rutile SnO2 (space group P42/mnm, no. 136), substitutional cobalt impurity at the tin site (CoSn), charge -1, spin 2, about D2h symmetry, nucleus: Co with 6 O at 2.01 to 2.04 Å, part of the defect and with the most spin by HSE06 hybrid DFT (remark: not checked against measurements) => cobalt-59 electric quadrupole coupling constant eQV_zz/h 221 MHz, η_EFG 0.14